First-principles data

Calculations on Fe$_3$Ta$_2$Y [P4/mmm, tetragonal] with r2SCAN yield an yttrium electric field gradient (V$_{zz}$) of -12.9 ×10²¹ V/m², an asymmetry parameter of the electric field gradient at Y of 0.00, a tantalum electric field gradient (V$_{zz}$) of 11.4 ×10²¹ V/m², an asymmetry parameter of the electric field gradient at Ta of 0.00, a size of the Ta NMR quadrupolar coupling C$_Q$ of 874 MHz and a maximum tantalum nuclear quadrupole resonance (NQR) frequency of 187 MHz.
With r2SCAN, we obtain for InPd$_{14}$Zr [P4/mmm, tetragonal] a size of the In NMR quadrupolar coupling C$_Q$ of 15.9 MHz and a maximum indium nuclear quadrupole resonance (NQR) frequency of 2.66 MHz.
With r2SCAN, we obtain for Ga$_8$Mg$_2$Zn$_3$ [C2/m, monoclinic] an unscreened free-electron (Drude) plasma energy of 4.69 eV, a lowest bare plasma energy over all polarisations of 4.03 eV, a lowest-energy plasmon of 13.38 eV, a plasmonic FOM (−Re ε/Im ε) at 633 nm of 0.37, a fraction of incident sunlight absorbed by an opaque specimen of 27 % and a luminous transmittance of a 10 nm thick film of 9 %.
Calculations on As$_3$BaZn$_3$ [Pm$\bar{3}$n, cubic] with r2SCAN yield a Re ε$_r$ at 633 nm wavelength of 8.1 and an ε$_2$ at 633 nm of 2.8.
Calculations on NaLaCdTe3 [Cmcm] with r2SCAN+rVV10 yield a ΔE$_f$ of -1.21 eV atom⁻¹.
With r2SCAN, we obtain for Sr2Pt4ZnAl3 [P-4m2] a C11 of 151 GPa, a C12 of 60.9 GPa, a C13 of 93.8 GPa, a C33 of 142 GPa, a C44 of 36.6 GPa and a C66 of 2.0 GPa.
Calculations on C$_{16}$H$_{20}$CoN$_{14}$ [P$\bar{1}$, triclinic] with r2SCAN+rVV10 yield a ΔE$_f$ of 0.00 eV atom⁻¹.
With r2SCAN, we obtain for ZrTiCoPd [P4mm] a magnetic moment of 0.20 μB per atom.
Calculations on Ag$_7$InMg$_2$Sb$_2$ [Cmmm, orthorhombic] with r2SCAN yield a ΔE$_f$ of -0.08 eV atom⁻¹.
Calculations on Rh$_5$TiZn$_2$ [I4/mmm, tetragonal] with r2SCAN yield a size of the Zn NMR quadrupolar coupling C$_Q$ of 2.48 MHz and a maximum zinc nuclear quadrupole resonance (NQR) frequency of 0.743 MHz.
Calculations on Al$_8$Ir$_2$Mo [Immm, orthorhombic] with r2SCAN yield an Ir–Al nearest-neighbor distance of 2.59 Å and a Mo–Al nearest-neighbor distance of 2.61 Å.
With r2SCAN, we obtain for GaSe$_8$Ti$_4$ [R$\bar{3}$m, rhombohedral] a gallium electric field gradient (V$_{zz}$) of -0.73 ×10²¹ V/m², an asymmetry parameter of the electric field gradient at Ga of 0.00, a size of the Ga NMR quadrupolar coupling C$_Q$ of 3.02 MHz and a maximum gallium nuclear quadrupole resonance (NQR) frequency of 1.51 MHz.
With r2SCAN+rVV10, we obtain for ordered Sn$_{0.25}$Ge$_{0.75}$Br$_2$ [R$\bar{3}$m, rhombohedral] a volume of 30.5 Å³ per atom.
With r2SCAN+U, we obtain for Bi$_2$InNiO$_6$ [Pc, monoclinic] a nickel electric field gradient (V$_{zz}$) of -1.99 ×10²¹ V/m², an asymmetry parameter of the electric field gradient at Ni of 0.84, a size of the Ni NMR quadrupolar coupling C$_Q$ of 7.79 MHz, a maximum nickel nuclear quadrupole resonance (NQR) frequency of 4.33 MHz, an indium electric field gradient (V$_{zz}$) of -4.93 ×10²¹ V/m² and an asymmetry parameter of the electric field gradient at In of 0.54.
Calculations on Al$_2$CuNi$_5$ [I4/mmm, tetragonal] with r2SCAN yield a theoretical E$_{gap}$ of 0.00 eV.
Calculations on Ce$_2$HfSe$_5$ [Pnma, orthorhombic] with r2SCAN yield an absolute difference between majority- and minority-spin VBM energies of 0.37 eV and an energy separation between the spin-up and spin-down conduction band minima of 0.27 eV.